We ran HSE06, with r²SCAN's spin-orbit correction on trigonal Nb6Mg3O11 (space group P-3m1, No. 164) and found that its calculated bandgap of the PV cell absorber is 1.20 eV.